Simulation summary

CHCHCCHCO* dissociation into CHCHCCH* and CO* on Ir(100) by optB88-vdW//rev-vdW-DF2 (remark: the same calculation in rev-vdW-DF2 missed its lab check) -> activation barrier from the adsorbed reactant 0.36 eV
elementary step Ru(dmpd)2* → Ru(CH3C(CH)CHC(CH2)CH3)(dmpd)* + H* on NH-precovered Ru(10-15) (5.9 NH/nm²), 1.69 nm² cell, dmpd: 2,4-dimethylpentadienyl by rev-vdW-DF2 (remark: this method missed its lab check on clean surfaces' barriers; the layer rearranges into a higher form than its reference, and a lower one may exist; the search may have missed a lower arrangement of the layer) -> activation barrier from the adsorbed reactant 0.28 eV, energy of the transition state relative to the gas-phase reactant -1.46 eV
the reaction Rh(C2H4)2(acac)* → Rh(CH3C(O)CHC(CH2)O)(C2H4)2* + H* on Rh(111) precovered with 5.1 C2H5 per nm², 1.57 nm² cell, acac: acetylacetonate by RPBE//rev-vdW-DF2 (remark: the barrier may be too high, as the path starts above the reactants' lowest state; the reactant is unbound in this method, so this means little) -> activation barrier from the adsorbed reactant 2.45 eV
(CH3)3CNH2* → (CH3)3CNH* + H* on Mo(110) precovered with 1.8 CH2CHCHCH2/nm², 1.12 nm² cell by rev-vdW-DF2 (remark: this method missed its lab check on clean surfaces' barriers; the layer has a lower arrangement that the search missed) -> activation barrier from the adsorbed reactant 0.66 eV, energy of the transition state less that on the clean surface, both relative to the gas 0.18 eV